First-principles data

We ran RPBE on r2SCAN geometries on Pt in solid solution in trigonal diniobium nitride (Nb2N) [P-31m] (rich limits from the elemental reference phases or the onset of spontaneous vacancy formation, neglecting secondary compound phases) (remark: the same calculation in r2SCAN missed its lab check) and found that its equilibrium activation energy for diffusion by the Nb vacancy mechanism, relative to its most stable site (Nb-rich limit) is 5.34 eV and its N-rich equilibrium activation enthalpy of diffusion via V_Nb, with its most stable site as the zero of energy is 4.12 eV.
When dissolved Sc in NbN [P-6m2] (rich limits set by the pure elements or spontaneous vacancies, ignoring other compounds) is calculated with PBEsol on r2SCAN geometries (remark: the same calculation in r2SCAN missed its lab check), the equilibrium activation energy for diffusion by the Nb vacancy mechanism, relative to its most stable site (Nb-rich limit) is 6.36 eV and the N-rich equilibrium activation enthalpy of diffusion via V_Nb, with its most stable site as the zero of energy is 3.69 eV.